CdZn₆Te₇ (cadmium zinc telluride) (R3m, No. 160), neutral Te vacancy (site 4 of 7), 42-atom supercell, referenced to the pure elements / HSE06 / E_form 3.31 eV